DFT (PBEsol) predicts that ordered Sc2In0.5Al0.5(11-20) surface (P-6m2) (d_slab = 9.8 Å) has a work function of 3.8 eV.